[r2SCAN+rVV10] (100) Rh8In surface (I4/mmm), 8.1 Å slab: density of states within about 0.2 eV of the Fermi level = 1.691 states/eV per atom
[DFT (PBEsol)] (10-10) Ba2Cu6P3 surface (P-62m), 6.7 Å slab: density of states within about 0.2 eV of the Fermi level = 0.348 states/eV per atom